DFT results

At the optB88-vdW//rev-vdW-DF2 level, the surface reaction CH3N_ads → CH3_ads + N_ads on Ti5Si3(0001), Si/Ti termination (remark: the same calculation in rev-vdW-DF2 missed its lab check; the program warned about an electronic state; its magnetic state may differ from rev-vdW-DF2's) shows an E_a from the adsorbed reactant of 1.36 eV.

According to ωB97M-V/C-PCM//B3LYP-D4, the aqueous oxidation of the Ge-Si bond of GeH(GeH3)(SiH3)-SiH3 (a cluster model of SiGe) by HO2⁻ (3 further explicit waters, etchant at 1 mol/L, an alternative to the lowest path found, multistep oxidation) (remark: this method missed its lab check; ωB97M-V's barriers for Ge and SiGe are far above those from measured etch rates) has an overall free-energy barrier ΔG‡ (25 °C, largest climb from the reactants or any earlier minimum) of 43.5 kJ mol⁻¹.

At the RPBE on rescaled PBEsol geometries level, (0001) cleavage with Mg replacing Co atoms at the fracture plane in Co [P6_3/mmc] (4.78 Mg per nm² or 1 per 4 primitive cells of the plane, neutral cell, cut between atomic planes 1.98 Å apart) (remark: not checked against measurements) shows a change in work of separation per Mg solute atom vs. the undoped crystal, without surface relaxation of -0.54 eV, a maximum traction under rigid separation (estimated at the PBEsol peak-traction opening) of 25.7 GPa and a relative change in peak traction with respect to the pure crystal, estimated at the PBEsol peak opening of -11.1 %.

At the HISS level, V_O near the m-HfO2(001)/a-SiO2 interface (3.4 Å into the monoclinic HfO2 from interface 1, at a site bonded to 3 Hf) (remark: one site in one model; a metastable level in HSE06; the defect moves or rebonds away from this site; a nearby site is lower; a lower state of another sort isn't counted; the same calculation in HSE06 missed its lab check) shows a Fermi level above the monoclinic HfO2 VBM at which charge states +2 and +1 have equal formation energy of 5.40 eV.

According to r2SCAN, monoclinic (P21/c) ZrO2 with Al on 6.25% of the cation sites, Ce on 3.12% of the cation sites and compensating vacancies on 1.56% of the O sites (stress-free, one quasi-random Zr29Al2CeO63 cell) has a direction-averaged clamped-strain static permittivity of 20.7, a lowest eigenvalue of the clamped static dielectric tensor of 17.8, an intermediate principal static dielectric constant (strain-clamped) of 22.0 and a highest principal component of the static clamped-strain permittivity of 22.4.

At the ωB97M-V//ωB97X-D3(BJ) level, e + TeO → Te+ + O- + e (ion-pair production, gas phase) (remark: not checked against measurements) shows a thermochemical threshold E_th(0 K) of 11.09 eV.

According to HSE06, Fe_{Si} in Si-I (charge +1, spin 3/2, about Cs symmetry) (remark: not fully relaxed; may be spin-contaminated; not a gapped ground state in this method; sensitive to the k-mesh) has a spin population summed over all Fe atoms of 3.07 electrons and a spin population summed over all Si atoms of -0.07 electrons.

According to HSE06, the B_{Si}-N_{O} associate in quartz (SiO2) [P3_221] (charge +1, spin 1/2, about C1 symmetry, nucleus: N with 1 O at 1.33 Å, 1 B at 1.54 Å and 1 Si at 1.89 Å, part of the defect and with the most spin) has a ¹⁴N A-tensor eigenvalue of smallest magnitude of -1.35 MHz, an intermediate-magnitude principal value of the ¹⁴N hyperfine tensor of -2.71 MHz, a largest-magnitude principal value of the ¹⁴N hyperfine tensor of 109 MHz and a core-polarization correction to the ¹⁴N Fermi-contact hyperfine coupling of -37.0 MHz.

At the r²SCAN+rVV10 level, Ti(0001) with adsorbed NH3 and no other surface species or termination layer (coverage 0.84 per nm², intact) (remark: the slab's magnetism is unchecked; the slab's magnetism is probably much exaggerated; some Bader basins are ill defined) shows a net Bader charge of the adsorbate of 0.00 e.

At the transition-state theory on rev-vdW-DF2//r²SCAN+rVV10 level, the reaction Hf(MeCp)2Me2 → Hf(MeCp)2Me* + Me* (Hf(MeCp)2Me2 = dimethylbis(methylcyclopentadienyl)hafnium) on amorphous WO3 surface bearing 4.1 OH groups per square nanometer, a model of the native oxide on W metal (1.46 nm² cell, gas at 10 Pa) (remark: this method missed its lab check on sticking probabilities; one patch of a glass that a learned potential made; the product can fall back, so it assumes a further step that takes 1 s; with estimated vibrations) shows a log10(r_net / s⁻¹) per site at 150 °C, competing reactions neglected of -1.6, a log10(r_net / s⁻¹) per site at 250 °C, competing reactions neglected of -3.9, a log10(r_net / s⁻¹) per site at 350 °C, competing reactions neglected of -5.7 and a log10(r_net / s⁻¹) per site at 450 °C, competing reactions neglected of -7.0.

According to rev-vdW-DF2 on r²SCAN+rVV10 geometries, single Hf atom on unsupported single-vacancy (SV) graphene, one C removed and the 3 vacancy-edge atoms exchanged for N (remark: the same calculation in r2SCAN+rVV10 missed its lab check) has a maximum binding energy over all sites, relative to the free atom (positive = bound) of 6.45 eV, a saddle-point energy for permeation relative to the free atom of -4.79 eV, an energy at the global minimum site vs. adatom on the pristine sheet of -4.83 eV and an energy change from an adatom on the pristine sheet to the transition state for crossing the sheet of -3.17 eV.

At the B3LYP-D4/C-PCM with no outer waters level, aqueous [MoO2(C2HO4)2(H2O)2] (distorted octahedral, singlet, ligand bound by 2 carboxyl O, protonated at carboxyl O ×2; ligand, in any protonation state: oxalate) shows an oxygen–hydrogen bond length for the most positive hydrogen of 0.981 Å, a vibrational ZPE of 348.2 kJ mol⁻¹ and a co-ordination number of the molybdenum centre of 6.

According to LDA on r²SCAN+rVV10 geometries, a free-standing ZrO2 slab (parent phase: tetragonal P42/nmc, orientation: (101), cation layers: 6) (indexed on a 3.6 × 3.6 × 5.2 Å cell, bare, doped with 1 Al for Zr and 1 interstitial H per 45 Å² cell, dopants in the outermost cation layer) (remark: not checked against measurements) has an Al solution energy with α-Al2O3 and H2O as reactants and monoclinic ZrO2 as product of -0.256 eV per Al and a Δ(E_vac,near − E_vac,far) on doping (faces near to and far from the dopants) of -0.48 eV.

At the rev-vdW-DF2 level, the dissociation step *CH3C(O)NC → *CH3CO + *CN on the (111) facet of Cu (remark: not checked against measurements) shows a ΔE_r (each adsorbed species calculated separately) of 0.49 eV.

At the transition-state theory on rev-vdW-DF2//r²SCAN+rVV10 level, (dimethylamino)trimethylsilane adsorbed on a-MoO3 surface (4.1 OH nm⁻²) representing the native oxide of molybdenum (1.46 nm² cell) (remark: not checked against measurements; a lower, reacted state exists; an electron probably moves on adsorption; one patch of a glass that a learned potential made; the adsorbed molecule is an ion) shows an Arrhenius activation energy of molecular desorption at 250 °C of 0.71 eV, a 150 °C rate constant for desorption as the intact molecule, as log10(k/s⁻¹) of 9.1, a 250 °C rate constant for desorption as the intact molecule, as log10(k/s⁻¹) of 10.8, a 350 °C rate constant for desorption as the intact molecule, as log10(k/s⁻¹) of 11.8 and a 450 °C rate constant for desorption as the intact molecule, as log10(k/s⁻¹) of 12.6.

At the r2SCAN level, a Zn atom (bonded to 4 O; 3.79 Å from the defect) at an O vacancy holding one H (charge -1; as H on metal; the missing O was bonded to 1 In, 1 Ga and 1 Zn; nearest metals Ga at 1.4 Å, In at 1.7 Å, Zn at 2.2 Å, Zn at 3.3 Å and In at 3.5 Å) in amorphous InGaZnO4 (a-InGaZnO4) (remark: not checked against measurements; a learned potential made the glass; metals trap two of the electrons, and in HSE06 such forms are almost never as stable as charge +1; without the cell's charged background, about 0.2 eV higher per unit of positive charge; with the core hole its sign may differ) shows an initial-state zinc 1s core-electron binding energy minus its mean value in the film without defects of 0.03 eV and an initial-state chemical shift of the Zn 1s XPS binding energy from the same atom's defect-free value of 0.19 eV.

At the HSE06 level, the Na_{Mg}-V_{Mg} associate in rocksalt MgO (in its lowest form at each charge) (remark: not checked against measurements) shows a defect relaxation volume in charge state -1 at E_F = E_VBM of 8.1 Å3 and a ΔV_rel (q = -1, E_F = E_C) of -2.2 Å3.

According to r²SCAN-D4//ωB97X-D3(BJ), electron ionization of gaseous RuBr2(CO)3 with neutral loss of RuBr2(CO)2 to leave CO⁺ and 2 free electrons (remark: not checked against measurements) has a thermochemical threshold E_th(0 K) of 15.27 eV.

At the r²SCAN+rVV10 level, the reaction BH* → B* + H* (decomposition of an adsorbed fragment; the group's H moves to a surface Ge atom that is bonded to its site) bridging neighbouring atoms of two dimers in one row (Ge and Ge) on otherwise clean Ge(001)-2×1 (2.56 nm² cell) (remark: other bonds change too; the surface rearranged as it relaxed) shows a d(H–Ge) at the TS (bond formed) of 1.63 Å, a d(B–H) at the TS (bond cleaved) of 1.85 Å and a lower bound on the imaginary vibrational wavenumber of the transition state of 751 cm^-1.

According to PBE0-D3(BJ)//ωB97X-D3(BJ), the gas-phase ligand exchange AlH(CH3)2 + SiH2I2 → AlH(CH3)I + SiH2ICH3 (remark: not checked against measurements) has a heat of reaction ΔH at 298 K of -85.0 kJ mol⁻¹.

At the HSE06 level, As_{N} in wurtzite GaN (charge +1, spin 1/2, about C1 symmetry, nucleus: As with 4 Ga at 2.28 to 2.36 Å, part of the defect and with the most spin) (remark: the isotropic part lacks core polarization; in a test radical the isotropic part was over 25% off the all-electron value) shows a ⁷⁵As isotropic hyperfine coupling constant a_iso of -35.5 MHz and a ⁷⁵As anisotropic hyperfine constant b (A∥ = a + 2b) of 169 MHz.

According to HSE06, Sb_{Si} in β-Si3N4 (net spin 0 μB at charge -1 and 1 μB at charge -2) (remark: it has rearranged away from the named sites; such values missed their lab check) has a lattice relaxation energy in charge state -1, starting from the relaxed structure of charge state -2 of 1.06 eV, a Huang–Rhys factor in charge state -1, starting from the geometry of charge state -2 of 24, an effective vibrational quantum ħΩ at charge -1 along the generalized coordinate Q between charge states -1 and -2 of 39 meV, a lattice relaxation energy in charge state -2, starting from the relaxed structure of charge state -1 of 0.98 eV, a Huang–Rhys factor in charge state -2, starting from the geometry of charge state -1 of 25 and an effective vibrational quantum ħΩ at charge -2 along the generalized coordinate Q between charge states -1 and -2 of 33 meV.

At the a collision-limit estimate on CCSD(T)//PBE0-D3(BJ) level, the gas-phase reaction Zr(OMe)3(OiPr) → Zr(OMe)2(OiPr) + OMe (remark: not checked against measurements) shows a log10 of the upper limit to the high-pressure-limit rate constant (s⁻¹) at 200 °C of -32.6, a log10 of the upper limit to the high-pressure-limit rate constant (s⁻¹) at 300 °C of -23.4 and a log10 of the upper limit to the high-pressure-limit rate constant (s⁻¹) at 400 °C of -16.9.

At the scalar-relativistic r²SCAN level, a free pair of neutral iron and tin atoms (lowest electronic state found, head-on collision, by centre-of-mass energy) (remark: not checked against measurements) shows a minimum interatomic separation R_min in a collision at 1000 eV of 0.613 Å and a minimum interatomic separation R_min in a collision at 3000 eV of 0.4392 Å.

According to scalar-relativistic r²SCAN, a free pair of neutral palladium and indium atoms (lowest electronic state found, relative to the separate atoms) (remark: not checked against measurements) has a potential energy of interaction with the atoms 0.8 Å apart of 620.3 eV, a potential energy of interaction with the atoms 0.9 Å apart of 387.2 eV, a potential energy of interaction with the atoms 1 Å apart of 249.1 eV, a potential energy of interaction with the atoms 1.1 Å apart of 161.9 eV, a potential energy of interaction with the atoms 1.2 Å apart of 106.1 eV and a potential energy of interaction with the atoms 1.3 Å apart of 68.74 eV.

At the PBE0-D3(BJ)//ωB97X-D3(BJ) level, the gas-phase dissociative ionization e⁻ + FeCpH(CO)2 → FeCp(CO)2⁺ + H + 2 e⁻ (remark: not checked against measurements) shows a thermochemical threshold E_th(0 K) of 9.47 eV.

At the ωB97M-V/SMD//B3LYP-D4 with 12 explicit outer waters level, aqueous [WO2(C2H4O2)(OH)2(H2O)] (octahedral, singlet, ligand bound by 1 carboxyl O, protonated at carboxyl O; ligand, in any protonation state: acetate) shows a net IAO charge on the outer-sphere waters of 0.17 e.

At the r²SCAN+rVV10 level, the reaction HfCp(NMe2)3 → C11H22HfN3* + H* (by C-H scission; HfCp(NMe2)3 = (cyclopentadienyl)tris(dimethylamido)hafnium) at a full inhibitor layer of isopropanol (bound by iPrOH → C3H7O* + ½ H2; 4.0 per nm²), less one molecule per cell, on bare (110) face of tungsten (1.48 nm² cell) (remark: not checked against measurements; an unconfirmed saddle) shows an E_TS relative to the separated reactants of 0.24 eV, an energy barrier with respect to the adsorbed state of 1.00 eV and a change in transition-state energy due to the inhibitor (inhibited − uninhibited, most favorable site on each) of 3.45 eV.

According to a collision-limit estimate on r²SCAN-D4//PBE0-D3(BJ), the gas-phase reaction [SrF2]2 → 2 SrF2 (remark: not checked against measurements) has a log10 of the upper limit to the high-pressure-limit rate constant (s⁻¹) at 200 °C of -11.6, a log10 of the upper limit to the high-pressure-limit rate constant (s⁻¹) at 300 °C of -6.3 and a log10 of the upper limit to the high-pressure-limit rate constant (s⁻¹) at 400 °C of -2.7.

At the ωB97M-V//ωB97X-D3(BJ) level, the gas-phase ion-pair formation e⁻ + SnMe(NH2)3 → SnMe(NH2)2⁺ + NH2⁻ + e⁻ (remark: not checked against measurements) shows a thermochemical threshold E_th(0 K) of 8.79 eV.

According to ωB97M-V//ωB97X-D3(BJ), the gas-phase dissociative electron attachment e⁻ + LuMe2 → LuMe + CH3⁻ (remark: not checked against measurements) has a thermochemical threshold E_th(0 K) of 2.00 eV.

According to rev-vdW-DF2, the dissociation of adsorbed SiH2N(CH3)2 into adsorbed SiHN(CH3)2 and adsorbed H on the Ru/Si-terminated (110) surface of CsCl-type RuSi (remark: this method missed its lab check) has an E_a from the adsorbed reactant of 0.48 eV.